Relaxed structures from a DFT study of Si on Al's site near the interface of Al2O3 on Si(001)

They can include metastable forms and reference structures, such as a clean host or a free molecule. Learned potentials proposed many of the starting structures, and made any amorphous part.

A periodic cell (Al53H4O93Si105, net moment 1 μB), relaxed in r2SCAN:
255
Lattice="10.8885 0 0 0 10.8885 0 0.0498 0.3116 31.9149" pbc="T T T"
O 9.417 1.541 0.134
O 4.009 7.113 0.082
Si 5.962 10.448 0.499
Si 10.599 0.512 0.556
Si 8.284 2.629 0.611
Si 2.519 3.253 0.631
Si 0.205 5.378 0.576
Si 5.101 5.97 0.555
Si 7.708 8.796 0.647
Si 2.999 8.27 0.681
Si 6.749 1.398 1.849
Si 9.513 9.714 1.832
Si 1.342 1.611 1.87
Si 9.561 4.164 1.897
Si 1.398 6.977 1.86
Si 6.785 7.013 1.861
Si 4.038 4.397 1.967
Si 4.253 9.702 1.981
Si 2.773 0.207 3.178
Si 5.411 2.86 3.167
Si 8.189 5.612 3.167
Si 10.874 8.322 3.177
Si 8.178 0.163 3.286
Si 10.885 2.874 3.34
Si 2.689 5.675 3.361
Si 5.493 8.299 3.374
Si 6.816 4.225 4.532
Si 1.383 9.696 4.53
Si 4.08 1.544 4.608
Si 9.528 6.966 4.582
Si 9.527 1.503 4.667
Si 1.359 4.252 4.676
Si 4.092 6.979 4.703
Si 6.861 9.674 4.681
Si 0.033 0.129 5.962
Si 5.454 0.166 5.979
Si 2.73 2.873 6.003
Si 8.156 2.889 5.972
Si 5.474 5.565 5.966
Si 10.877 5.616 5.994
Si 8.206 8.299 6.012
Si 2.714 8.358 5.983
Si 4.116 4.218 7.343
Si 9.581 9.663 7.349
Si 1.376 1.486 7.354
Si 6.821 1.514 7.357
Si 9.528 4.232 7.35
Si 6.829 6.923 7.351
Si 1.375 6.968 7.352
Si 4.093 9.683 7.352
Si 2.73 0.127 8.724
Si 8.207 0.134 8.699
Si 10.891 2.846 8.706
Si 5.457 2.866 8.716
Si 2.755 5.581 8.693
Si 8.185 5.578 8.727
Si 0.028 8.313 8.725
Si 5.46 8.294 8.7
Si 1.391 4.204 10.05
Si 4.106 1.481 10.057
Si 9.549 1.481 10.107
Si 6.833 4.207 10.085
Si 4.118 6.917 10.083
Si 9.55 6.956 10.071
Si 6.853 9.642 10.058
Si 1.378 9.651 10.111
Si 5.505 0.142 11.387
Si 2.731 2.81 11.405
Si 0.031 5.583 11.386
Si 2.739 8.257 11.434
Si 0.017 0.113 11.49
Si 8.155 2.825 11.455
Si 5.517 5.582 11.457
Si 8.193 8.285 11.456
Si 4.157 4.132 12.714
Si 9.529 4.248 12.723
Si 4.167 9.637 12.692
Si 1.403 1.472 12.839
Si 1.375 6.887 12.806
Si 6.817 1.445 12.86
Si 6.89 6.921 12.879
Si 9.517 9.637 12.866
Si 2.803 5.456 14.017
Si 10.842 2.894 14.056
Si 5.498 8.358 14.117
Si 2.847 10.936 14.084
Si 5.451 2.816 14.197
Si 8.263 5.522 14.235
Si 10.88 8.231 14.176
Si 8.135 10.988 14.279
Si 4.141 6.88 15.286
Si 1.436 4.123 15.386
Si 1.455 9.589 15.408
Si 9.512 1.587 15.512
Si 4.094 1.424 15.58
Si 6.853 4.131 15.577
Si 9.595 6.889 15.68
Si 6.745 9.631 15.712
Si 0.469 0.531 16.422
Si 2.142 2.209 16.566
Si 2.664 8.022 16.646
Si 5.706 5.842 16.668
Si 0.491 5.731 16.76
Si 8.019 2.643 17.04
Si 7.96 8.043 16.988
Si 5.603 0.391 17.078
O 1.558 6.917 17.263
O 6.851 6.854 17.343
O 6.994 1.323 17.551
H 4.945 5.304 17.819
O 3.618 8.586 17.82
H 0.132 0.282 17.868
O 0.339 4.941 18.211
O 2.149 2.268 18.262
O 8.507 8.714 18.358
O 8.435 3.181 18.503
O 5.202 0.366 18.758
Al 1.619 0.732 19.235
Al 0.981 3.512 19.224
O 1.58 9.899 19.243
Al 7.033 0.838 19.391
Al 3.724 8.161 19.473
O 2.413 4.583 19.567
O 8.783 0.545 19.698
Al 1.116 5.944 19.706
O 5.408 7.444 19.663
O 0.394 1.913 19.822
O 5.317 4.553 19.94
O 7.922 5.419 19.885
Al 8.642 9.551 19.884
Al 6.247 5.962 20.04
O 2.246 7.357 20.05
O 10.673 7.109 20.085
Al 7.844 3.597 20.153
Al 0.877 8.671 20.282
O 6.91 10.085 20.307
O 6.656 2.245 20.369
Al 4.45 11.021 20.398
O 2.85 0.865 20.584
Al 3.769 4.331 20.57
O 0.221 4.577 20.593
Al 9.121 6.488 20.696
O 4.328 9.324 20.692
O 10.209 9.558 20.669
Al 9.896 1.422 20.755
Al 6.067 8.596 20.897
O 8.096 7.983 21.042
O 9.137 2.957 21.298
O 3.973 2.904 21.612
O 6.192 6.402 21.799
O 5.358 0.729 21.871
Al 5.699 2.56 21.98
O 3.362 5.346 22.046
Al 2.647 1.781 22.067
O 1.333 9.127 22.072
O 10.669 0.752 22.222
O 6.976 3.84 22.215
Al 10.423 4.303 22.186
O 9.071 5.58 22.259
Al 10.497 9.835 22.39
O 1.438 2.994 22.493
Al 4.694 6.278 22.693
O 6.288 9.023 22.656
Al 6.756 10.829 22.707
Al 8.22 8.326 22.871
O 8.512 10.114 22.851
Al 2.157 4.516 23.055
O 0.714 5.488 23.101
O 4.05 7.808 23.091
Al 8.316 3.021 23.209
Al 7.236 5.478 23.153
O 10.025 8.201 23.157
Al 2.478 8.544 23.215
O 2.113 0.809 23.515
O 7.702 1.389 23.477
O 10.063 3.128 23.585
Al 0.322 1.728 23.733
O 5.28 2.679 23.923
Al 10.924 6.901 23.946
O 5.487 5.445 23.975
O 7.645 7.085 23.981
Al 5.091 9.064 24.093
O 3.36 9.675 24.331
O 5.91 10.713 24.362
O 2.964 3.992 24.526
O 7.95 4.332 24.453
O 1.542 7.753 24.498
Al 8.599 10.969 24.552
O 10.349 0.342 24.693
Al 4.745 4.149 24.801
Si 2.648 11.043 24.931
Al 5.394 1.349 25.054
O 8.179 9.366 25.341
O 10.216 6.203 25.374
O 1.033 2.039 25.491
O 5.554 8.194 25.55
O 3.785 0.999 25.606
Al 7.31 7.802 25.615
Al 8.815 5.167 25.703
Al 2.103 3.34 25.983
O 1.615 10.265 26.011
Al 1.936 8.364 26.145
O 8.295 0.847 26.167
Al 10.919 0.492 26.434
O 5.982 2.284 26.49
O 4.545 4.643 26.521
O 7.708 6.263 26.515
O 1.728 5.011 26.592
O 3.358 7.491 26.84
O 9.851 4.41 26.954
Al 0.206 5.852 26.994
O 0.635 7.659 27.067
Al 8.124 10.023 27.076
Al 3.251 5.736 27.222
O 3.098 2.758 27.309
O 9.936 10.02 27.328
Al 7.358 1.642 27.381
Al 5.097 8.244 27.363
O 7.157 8.516 27.439
Al 4.86 3.142 27.625
O 10.691 1.637 27.855
Al 9.796 3.153 28.158
Al 7.522 6.887 28.192
Al 10.54 8.614 28.203
O 4.67 9.655 28.233
O 7.122 11.041 28.263
O 8.069 2.868 28.396
O 5.629 6.812 28.408
O 9.226 7.52 28.624
Al 3.037 1.673 28.703
O 4.761 1.578 28.759
O 0.345 5.656 28.841
O 5.679 4.082 28.907
O 1.904 0.399 28.994
O 3.169 5.363 28.985
Al 5.532 10.863 29.109
O 8.105 5.514 29.306
Al 0.599 1.725 29.546
Al 4.88 5.592 29.476
Al 7.293 3.979 29.622
O 0.504 8.86 29.619
O 2.073 2.805 29.659
O 10.623 3.351 29.692
Al 1.386 4.456 29.732
Al 9.742 6.201 29.689
Al 1.451 10.088 30.239
O 5.655 10.885 30.84
O 0.367 0.541 30.923
O 5.557 5.62 31.05
O 7.609 3.469 31.2
H 8.111 8.712 31.161
O 10.243 6.296 31.31
O 2.53 9.554 31.43
H 3.423 2.936 31.516
O 1.475 4.664 31.635

A periodic cell (Al53H4O93Si105, charge +1), relaxed in HSE06:
255
Lattice="10.8885 0 0 0 10.8885 0 0.0498 0.3116 31.9149" pbc="T T T"
O 3.987 7.115 0.106
O 9.411 1.541 0.154
Si 5.951 10.447 0.519
Si 10.589 0.51 0.558
Si 8.273 2.627 0.611
Si 2.497 3.252 0.643
Si 0.198 5.37 0.568
Si 5.078 5.974 0.566
Si 2.976 8.268 0.694
Si 7.691 8.799 0.675
Si 9.498 9.721 1.844
Si 6.736 1.402 1.854
Si 1.321 1.612 1.882
Si 9.543 4.168 1.894
Si 1.378 6.972 1.866
Si 6.761 7.016 1.875
Si 4.018 4.399 1.976
Si 4.233 9.703 1.986
Si 2.756 0.211 3.182
Si 5.394 2.862 3.168
Si 8.171 5.614 3.167
Si 10.857 8.321 3.179
Si 8.163 0.169 3.289
Si 10.863 2.878 3.341
Si 2.669 5.676 3.366
Si 5.472 8.304 3.38
Si 6.798 4.228 4.529
Si 1.365 9.698 4.528
Si 4.064 1.548 4.608
Si 9.508 6.968 4.581
Si 9.507 1.509 4.668
Si 1.338 4.253 4.676
Si 4.072 6.983 4.703
Si 6.843 9.68 4.679
Si 0.015 0.132 5.954
Si 5.436 0.17 5.975
Si 2.712 2.877 5.998
Si 8.135 2.894 5.969
Si 5.456 5.568 5.959
Si 10.857 5.62 5.99
Si 8.186 8.303 6.007
Si 2.694 8.361 5.979
Si 1.356 1.489 7.343
Si 6.801 1.519 7.35
Si 4.097 4.225 7.334
Si 9.508 4.237 7.343
Si 6.808 6.927 7.341
Si 1.356 6.972 7.344
Si 4.074 9.687 7.343
Si 9.562 9.668 7.34
Si 2.711 0.13 8.713
Si 8.189 0.14 8.689
Si 10.869 2.849 8.694
Si 5.438 2.875 8.706
Si 2.737 5.587 8.683
Si 8.165 5.582 8.718
Si 5.439 8.298 8.69
Si 10.897 8.319 8.715
Si 4.084 1.491 10.04
Si 1.368 4.21 10.032
Si 6.832 9.648 10.041
Si 9.531 1.486 10.098
Si 6.814 4.212 10.075
Si 4.1 6.922 10.074
Si 9.532 6.961 10.057
Si 1.359 9.656 10.098
Si 5.485 0.151 11.368
Si 2.708 2.819 11.393
Si 8.14 2.835 11.45
Si 10.897 5.586 11.374
Si 2.72 8.266 11.427
Si 8.175 8.292 11.444
Si 10.883 0.113 11.483
Si 5.498 5.584 11.45
Si 4.134 4.134 12.703
Si 9.514 4.257 12.721
Si 4.147 9.654 12.675
Si 6.798 1.449 12.842
Si 1.376 1.482 12.825
Si 1.35 6.892 12.791
Si 6.875 6.928 12.864
Si 9.495 9.64 12.859
Si 2.784 5.464 14.012
Si 10.813 2.899 14.071
Si 5.484 8.375 14.1
Si 2.828 10.946 14.082
Si 5.425 2.818 14.184
Si 8.249 5.531 14.245
Si 10.849 8.228 14.181
Si 8.122 10.994 14.273
Si 4.123 6.904 15.259
Si 1.418 4.132 15.385
Si 1.421 9.605 15.387
Si 9.479 1.598 15.529
Si 4.087 1.419 15.584
Si 6.818 4.136 15.558
Si 9.582 6.89 15.711
Si 6.739 9.628 15.7
Si 0.444 0.542 16.421
Si 2.135 2.213 16.581
Si 5.67 5.846 16.645
Si 2.651 8.05 16.627
Si 0.496 5.729 16.794
Si 7.931 8.054 17.016
Si 5.599 0.365 17.103
Si 7.957 2.663 17.065
O 1.553 6.938 17.209
O 6.833 6.845 17.294
O 6.966 1.317 17.545
H 4.894 5.317 17.787
O 3.607 8.614 17.792
H 0.136 0.291 17.865
O 0.419 4.94 18.244
O 2.144 2.249 18.262
O 8.405 8.744 18.4
O 8.296 3.226 18.524
O 5.233 0.292 18.772
O 1.579 9.919 19.247
Al 1.617 0.744 19.293
Al 1.055 3.506 19.275
Al 7.025 0.853 19.425
Al 3.755 8.17 19.439
O 2.505 4.551 19.588
O 5.457 7.511 19.59
O 8.772 0.543 19.696
Al 1.185 5.927 19.748
O 0.376 1.925 19.813
O 5.403 4.586 19.87
O 7.94 5.496 19.876
Al 8.623 9.566 19.935
Al 6.27 6.031 19.998
O 2.279 7.362 20.008
O 10.717 7.091 20.093
Al 7.691 3.665 20.194
Al 0.9 8.664 20.271
O 6.601 2.218 20.402
Al 4.442 10.995 20.422
O 6.908 10.148 20.492
O 2.871 0.906 20.58
Al 3.885 4.299 20.586
O 0.333 4.56 20.635
Al 9.138 6.534 20.697
O 4.32 9.294 20.7
O 10.217 9.544 20.662
Al 9.865 1.47 20.751
Al 6.052 8.557 20.965
O 8.122 8.024 21.073
O 9.114 3.027 21.238
O 4.101 2.919 21.666
O 6.152 6.519 21.753
O 5.201 0.669 21.942
O 3.395 5.35 22.026
Al 2.804 1.772 22.117
Al 5.834 2.454 22.129
O 6.97 3.964 22.109
O 1.357 9.116 22.061
O 10.644 0.751 22.207
Al 10.444 4.352 22.183
O 9.116 5.623 22.245
Al 10.545 9.837 22.366
O 1.536 2.942 22.526
Al 6.741 10.821 22.617
Al 4.689 6.308 22.695
O 6.309 9.009 22.706
Al 8.229 8.348 22.905
O 8.5 10.156 22.947
O 7.432 1.562 22.998
Al 2.195 4.503 23.035
Al 8.335 3.067 23.052
O 0.75 5.486 23.109
Al 7.24 5.502 23.128
O 4.059 7.832 23.114
O 10.041 8.235 23.169
Al 2.5 8.578 23.234
O 2.136 0.75 23.495
O 10.079 3.107 23.508
Al 0.366 1.727 23.693
O 5.511 5.461 23.949
Al 0.056 6.91 23.94
O 5.316 2.707 23.996
O 7.66 7.071 23.974
Al 5.123 9.093 24.129
O 7.986 4.325 24.375
O 3.388 9.675 24.382
O 6.009 10.73 24.379
O 2.992 4.029 24.528
O 1.55 7.775 24.496
Al 8.662 10.756 24.645
O 10.351 0.362 24.72
Al 4.765 4.182 24.809
Si 2.657 11.056 24.945
Al 5.433 1.344 25.082
O 10.229 6.192 25.355
O 8.268 9.218 25.415
O 1.106 2.01 25.457
O 3.811 1.007 25.592
Al 7.303 7.729 25.627
O 5.572 8.189 25.567
Al 8.834 5.141 25.658
Al 2.148 3.332 25.974
O 1.632 10.265 26.026
O 8.183 0.755 26.105
Al 1.96 8.354 26.149
Al 0.086 0.48 26.441
O 6 2.261 26.53
O 4.561 4.632 26.533
O 7.712 6.205 26.506
O 1.745 4.993 26.596
O 9.866 4.39 26.917
O 3.371 7.475 26.852
Al 0.219 5.837 26.976
O 0.648 7.649 27.056
Al 8.116 9.956 27.128
Al 3.262 5.721 27.237
O 3.114 2.744 27.32
O 9.937 10.025 27.338
Al 7.369 1.593 27.388
Al 5.114 8.22 27.39
O 7.14 8.466 27.468
Al 4.874 3.121 27.638
O 10.713 1.637 27.827
Al 9.818 3.15 28.134
Al 7.527 6.834 28.188
Al 10.546 8.598 28.189
O 4.694 9.63 28.259
O 7.15 11.008 28.297
O 8.098 2.833 28.376
O 5.634 6.766 28.409
O 9.234 7.493 28.602
Al 3.044 1.664 28.719
O 4.764 1.552 28.775
O 0.354 5.635 28.824
O 5.695 4.053 28.923
O 1.9 0.397 29.006
O 3.176 5.337 28.996
Al 5.542 10.844 29.133
O 8.128 5.478 29.293
Al 0.605 1.719 29.542
Al 4.888 5.559 29.488
Al 7.32 3.94 29.606
O 0.498 8.86 29.605
O 2.079 2.794 29.67
O 10.633 3.337 29.671
Al 1.398 4.445 29.726
Al 9.758 6.182 29.672
Al 1.434 10.083 30.245
O 0.354 0.541 30.926
O 5.659 10.879 30.861
O 5.535 5.622 31.069
O 7.61 3.454 31.193
H 8.102 8.716 31.193
O 10.248 6.282 31.294
O 2.493 9.547 31.45
H 3.4 2.926 31.536
O 1.463 4.654 31.641

A periodic cell (Al53H4O93Si105, charge +1), relaxed in HSE06:
255
Lattice="10.8885 0 0 0 10.8885 0 0.0498 0.3116 31.9149" pbc="T T T"
O 4.067 7.125 0.074
Si 8.402 2.594 0.524
Si 0.253 5.391 0.489
Si 5.14 5.968 0.534
Si 6.035 10.455 0.479
Si 10.722 0.47 0.635
Si 2.603 3.27 0.61
Si 3.075 8.3 0.649
Si 7.764 8.799 0.629
Si 6.89 1.367 1.822
Si 9.628 4.17 1.836
Si 1.435 7.009 1.786
Si 6.836 7.015 1.833
Si 1.441 1.63 1.892
Si 9.523 9.731 1.862
Si 4.109 4.401 1.965
Si 4.328 9.715 1.964
Si 5.522 2.865 3.12
Si 8.249 5.615 3.123
Si 0.053 8.342 3.149
Si 2.862 0.215 3.178
Si 8.228 0.164 3.328
Si 0.04 2.886 3.313
Si 2.717 5.692 3.309
Si 5.552 8.302 3.35
Si 6.881 4.244 4.504
Si 9.582 6.98 4.542
Si 1.441 9.718 4.509
Si 4.172 1.568 4.576
Si 1.4 4.277 4.641
Si 9.586 1.524 4.663
Si 4.128 6.991 4.66
Si 6.897 9.67 4.684
Si 0.091 0.146 5.942
Si 5.516 5.582 5.923
Si 5.504 0.182 5.968
Si 2.79 2.897 5.954
Si 8.207 2.914 5.955
Si 0.033 5.638 5.965
Si 8.26 8.303 5.99
Si 2.763 8.374 5.955
Si 1.43 1.516 7.316
Si 6.866 1.54 7.334
Si 4.158 4.246 7.306
Si 9.57 4.264 7.326
Si 6.865 6.94 7.318
Si 1.416 6.994 7.322
Si 4.13 9.706 7.327
Si 9.625 9.684 7.32
Si 2.768 0.154 8.698
Si 8.25 0.159 8.669
Si 0.045 2.873 8.669
Si 5.494 2.896 8.685
Si 2.795 5.609 8.659
Si 8.218 5.602 8.703
Si 0.067 8.34 8.698
Si 5.497 8.318 8.668
Si 4.135 1.521 10.026
Si 1.42 4.24 10.011
Si 9.581 6.99 10.041
Si 6.883 9.675 10.021
Si 9.585 1.513 10.074
Si 6.861 4.237 10.06
Si 4.15 6.95 10.053
Si 1.409 9.685 10.084
Si 5.534 0.178 11.35
Si 2.752 2.853 11.377
Si 8.19 2.86 11.431
Si 0.056 5.614 11.356
Si 5.541 5.613 11.434
Si 2.769 8.293 11.411
Si 8.219 8.323 11.427
Si 0.038 0.142 11.466
Si 4.166 4.178 12.691
Si 9.556 4.289 12.704
Si 4.195 9.684 12.659
Si 1.411 1.52 12.806
Si 6.84 1.482 12.826
Si 1.389 6.926 12.777
Si 6.912 6.961 12.847
Si 9.53 9.678 12.844
Si 2.818 5.507 14.014
Si 2.863 10.982 14.049
Si 10.847 2.934 14.064
Si 5.526 8.408 14.093
Si 5.456 2.855 14.16
Si 8.283 5.565 14.224
Si 10.879 8.262 14.162
Si 8.156 0.142 14.265
Si 4.152 6.955 15.264
Si 1.443 4.174 15.383
Si 1.448 9.655 15.352
Si 9.499 1.645 15.525
Si 6.839 4.182 15.533
Si 4.104 1.461 15.55
Si 9.603 6.929 15.694
Si 6.77 9.67 15.697
Si 0.469 0.586 16.396
Si 2.163 2.256 16.577
Si 5.695 5.885 16.645
Si 2.665 8.112 16.617
Si 0.514 5.779 16.788
Si 7.962 8.091 17.02
Si 5.594 0.408 17.078
Si 7.946 2.706 17.054
O 1.565 6.996 17.16
O 6.847 6.898 17.279
O 6.955 1.361 17.51
H 0.163 0.276 17.821
H 4.926 5.334 17.779
O 3.569 8.687 17.814
O 2.2 2.301 18.246
O 0.432 5.015 18.246
O 8.461 8.749 18.404
O 8.246 3.296 18.506
O 5.202 0.337 18.728
Al 1.089 3.578 19.247
Al 1.587 0.805 19.301
O 1.451 9.986 19.302
Al 7.001 0.868 19.405
Al 3.701 8.217 19.462
O 8.752 0.571 19.617
O 2.52 4.63 19.593
O 5.399 7.551 19.629
O 0.32 2.022 19.653
Al 1.158 5.985 19.792
O 5.416 4.623 19.872
O 7.891 5.562 19.888
Al 8.599 9.607 19.942
O 2.221 7.43 20.026
Al 6.23 6.098 20.069
O 10.67 7.123 20.131
Al 7.587 3.732 20.169
O 6.553 2.239 20.363
Al 0.816 8.726 20.358
O 6.87 10.163 20.395
Al 4.435 11.049 20.401
O 2.873 0.978 20.538
Al 9.819 1.576 20.61
Al 3.892 4.362 20.606
O 0.351 4.581 20.648
Al 9.082 6.594 20.719
O 4.269 9.359 20.693
O 10.116 9.542 20.803
Al 5.998 8.658 20.972
O 8.018 8.052 21.087
O 9.05 3.096 21.189
O 4.11 2.976 21.669
O 6.07 6.538 21.819
O 5.142 0.696 21.962
O 10.649 0.859 21.977
Al 2.873 1.763 22.126
Al 5.823 2.462 22.106
O 6.913 3.998 22.105
O 3.363 5.41 22.052
O 1.32 9.162 22.115
Al 10.381 4.38 22.158
O 9.067 5.654 22.25
O 1.564 2.919 22.502
Al 10.563 9.975 22.504
O 6.176 9.066 22.736
Al 4.612 6.397 22.779
Al 6.642 10.86 22.837
O 7.325 1.613 22.944
Al 8.179 8.374 22.893
Al 8.297 3.063 23.01
Al 2.146 4.513 23.01
O 0.685 5.474 23.125
Al 7.179 5.523 23.137
O 9.965 8.239 23.186
O 8.33 10.161 23.159
O 3.951 7.918 23.261
O 2.194 0.682 23.421
Al 2.386 8.699 23.378
Al 0.38 1.686 23.493
O 10.055 3.068 23.46
Al 10.875 6.919 23.949
O 5.256 2.697 24.023
O 5.451 5.508 24.014
O 7.613 7.104 23.985
O 10.611 10.862 24.201
O 7.969 4.318 24.346
Al 4.988 9.115 24.257
O 2.961 4.035 24.496
O 5.784 10.744 24.476
O 1.447 7.772 24.551
O 3.141 9.673 24.742
Al 4.719 4.173 24.793
Al 9.006 10.521 24.782
Si 2.279 0.391 25.083
Al 5.173 1.341 25.1
O 1.194 1.879 25.305
O 10.21 6.187 25.398
Al 8.841 5.094 25.632
O 8.45 9.086 25.646
O 3.564 1.161 25.666
Al 7.343 7.678 25.666
O 5.637 8.237 25.657
Al 2.165 3.266 25.928
Al 2.012 8.404 26.143
O 8.475 0.646 26.152
O 1.445 10.312 26.281
O 1.755 4.96 26.525
O 7.672 6.102 26.476
O 5.861 2.056 26.579
O 4.483 4.434 26.554
O 3.413 7.398 26.834
O 9.877 4.298 26.876
Al 0.248 5.805 26.977
Al 7.345 1.426 27.214
Al 3.27 5.656 27.181
O 0.767 7.598 27.155
Al 8.181 9.8 27.312
Al 5.122 8.11 27.436
O 2.849 2.765 27.506
O 7.224 8.322 27.645
Al 0.393 10.948 27.635
Al 4.706 2.905 27.693
O 9.932 9.793 27.841
Al 9.67 3.057 28.047
O 7.968 2.701 28.21
Al 7.57 6.638 28.185
O 7.038 10.923 28.217
O 10.591 1.575 28.306
O 5.637 6.597 28.343
Al 10.604 8.217 28.44
O 4.663 9.465 28.363
O 9.395 6.969 28.522
O 4.432 1.405 28.84
Al 2.692 1.627 28.834
O 0.53 5.425 28.803
O 1.775 11.008 28.824
O 5.593 3.822 28.968
O 3.255 5.263 28.998
Al 5.43 10.788 29.121
O 7.959 5.272 29.304
Al 7.258 3.692 29.547
Al 4.986 5.425 29.459
Al 9.765 5.521 29.627
O 9.983 3.595 29.707
Al 1.753 4.567 29.71
O 1.664 2.75 29.835
O 0.526 8.673 29.835
Al 10.877 2.085 30.132
Al 1.433 9.998 30.287
O 5.737 10.918 30.831
O 0.452 0.478 30.994
O 7.566 3.204 31.148
O 5.551 5.551 31.063
O 10.259 6.115 31.182
H 8.229 8.726 31.163
H 3.475 2.973 31.449
O 2.646 9.617 31.406
O 1.602 4.706 31.618
O 9.795 1.988 31.832
